We ran RPBE//rev-vdW-DF2 on the elementary step SiHF$_{2}$* → SiHF* + F* at the Ni/Si-terminated (111) surface of NiSi (remark: the saddle has no imaginary mode on a rigid slab) and found that its activation barrier from the adsorbed reactant is 0.76 eV.

We ran r2SCAN+rVV10//rev-vdW-DF2 on the reaction CH3CH2CH2CH2* → CH3CH2CHCH2* + H* on Ru(0001) (remark: the same calculation in rev-vdW-DF2 missed its lab check) and found that its activation barrier from the adsorbed reactant is 0.09 eV.

We ran rev-vdW-DF2 on CH$_{3}$C(CH)CH$_{2}$(ads) → CH$_{3}$C(CH)CH(ads) + H(ads) on the Mo(110) surface (remark: this method missed its lab check) and found that its activation barrier from the adsorbed reactant is 0.40 eV.

When the reaction TiBr2* → TiBr* + Br* on Si-terminated C49-TiSi2(021) (axes a < c < b) is calculated with RPBE//rev-vdW-DF2, the activation barrier from the adsorbed reactant is 0.02 eV.

When the reaction Mo((CH3)3CNH)((CH3)3CN)(NH)* → Mo((CH3)3CN)(NH)* + (CH3)3CNH* on Mo/N-terminated β-Mo2N(001) is calculated with RPBE//rev-vdW-DF2 (remark: the program warned about an electronic state), the activation barrier from the adsorbed reactant is 0.75 eV.

We ran rev-vdW-DF2 on the reaction Mo((CH3)3CN)* → Mo* + (CH3)3CN* on Si-terminated hexagonal MoSi2(10-11) (remark: this method missed its lab check; the saddle has no imaginary mode on a rigid slab; the barrier may be too low, as DFT didn't follow the whole path) and found that its activation barrier from the adsorbed reactant is 1.15 eV.

We ran r2SCAN+rVV10//rev-vdW-DF2 on the reaction cyclo[CH2CH2CH2CH2CH]* → cyclo[CH2CH2CH2CHCH]* + H* on Rh(211) (remark: the same calculation in rev-vdW-DF2 missed its lab check; the slab's lower magnetic state isn't used) and found that its activation barrier from the adsorbed reactant is 0.05 eV.

We ran r2SCAN+rVV10//rev-vdW-DF2 on BH$_{2}$Cl(ads) → BH$_{2}$(ads) + Cl(ads) on the W(110) surface (remark: the same calculation in rev-vdW-DF2 missed its lab check) and found that its activation barrier from the adsorbed reactant is 0.19 eV and its energy of the transition state relative to the gas-phase reactant is -3.02 eV.